DFT results

r2SCAN+rVV10 gives WCl5 on β-Si3N4(0001) (6.0 F/nm², 6.0 NH/nm²) (coverage 0.67 per nm², intact) a shortest adsorbate–surface W–F distance of 2.36 angstrom, a smallest H-acceptor separation among surface-donated N-H···Cl hydrogen bonds of 2.59 angstrom and a largest adsorption-induced change in W-Cl bond length of 0.096 angstrom. binary-encounter-Bethe (BEB) theory on Hartree-Fock orbitals with an ωB97M-V threshold predicts that gaseous SiF3 (name: silicon trifluoride) (remark: not checked against measurements; may be wrong, to judge by measurements) has a rate coefficient for ionization by electron impact (Maxwell–Boltzmann distribution, k_BT_e = 2 eV) of 4.3e-17 m³/s, a rate coefficient for ionization by electron impact (Maxwell–Boltzmann distribution, k_BT_e = 3 eV) of 3.7e-16 m³/s, a rate coefficient for ionization by electron impact (Maxwell–Boltzmann distribution, k_BT_e = 5 eV) of 3e-15 m³/s and a rate coefficient for ionization by electron impact (Maxwell–Boltzmann distribution, k_BT_e = 10 eV) of 2.1e-14 m³/s. scalar-relativistic PBE0 gives a pair of neutral Ag and Sb atoms in vacuum (lowest electronic state found, relative to the separate atoms) (remark: not checked against measurements) an interaction potential at an internuclear distance of 1.4 Å of 46.61 eV, an interaction potential at an internuclear distance of 1.5 Å of 29.62 eV, an interaction potential at an internuclear distance of 1.6 Å of 18.62 eV, an interaction potential at an internuclear distance of 1.8 Å of 6.726 eV, an interaction potential at an internuclear distance of 2 Å of 1.589 eV and an interaction potential at an internuclear distance of 2.2 Å of -0.580 eV. RPBE//rev-vdW-DF2 gives Ti6O (P-31c) (remark: not checked against measurements) a G_f at 200 °C vs. solid Ti and O2 gas at 1 bar (harmonic) of -0.675 eV per atom, a G_f at 300 °C vs. solid Ti and O2 gas at 1 bar (harmonic) of -0.658 eV per atom and a G_f at 400 °C vs. solid Ti and O2 gas at 1 bar (harmonic) of -0.642 eV per atom. harmonic transition-state theory on rev-vdW-DF2 gives the elementary step SiH2OC(CF3)(CHC(CF3)(O))* → SiHOC(CF3)(CHC(CF3)(O))* + H* over the Ru(0001) slab (remark: this method missed its lab check on barriers) a log10 of the reverse rate coefficient in s⁻¹ per surface site at 300 °C, for unit coverages of the reacting species of 12.3. scalar-relativistic PBE0 predicts that a pair of neutral Ag and I atoms in vacuum (lowest electronic state found, head-on collision, by centre-of-mass energy) (remark: not checked against measurements) has a minimum interatomic separation R_min in a collision at 1 eV of 1.978 angstrom, a minimum interatomic separation R_min in a collision at 3 eV of 1.891 angstrom, a minimum interatomic separation R_min in a collision at 10 eV of 1.715 angstrom, a minimum interatomic separation R_min in a collision at 30 eV of 1.494 angstrom, a minimum interatomic separation R_min in a collision at 100 eV of 1.227 angstrom and a minimum interatomic separation R_min in a collision at 300 eV of 0.987 angstrom. rev-vdW-DF2 predicts that an ordered monolayer of the amine C12H27N (R-NH2 → RNH2*, R = dodecyl) on clean α-Al2O3(0001) surface (2.56 molecules per nm², 1 per cell) (remark: this kind of calculation missed its lab check; such tilts were far too large) has a cant angle of the chains from the surface normal of 64 deg. r2SCAN+rVV10 predicts that substitutional Fe on the Pt site in freestanding 1T-PtSe2 monolayer (remark: not checked against measurements) has a formation energy when neutral (from bcc Fe and fcc Pt) of 0.79 eV.